Computed values

* hexagonal YAlO3 (P63/mmc), -0.8% uniaxial strain along [1-100]: HSE06@PBE theoretical energy gap 5.43 eV